According to RPBE on r²SCAN geometries, vacancy-mediated Mo diffusion in gold (Au) (space group Fm-3m) (substituting for Au, as a complex with a vacant Au site) has a magnetic moment of Mo (in the lowest state) of 1.96 μB.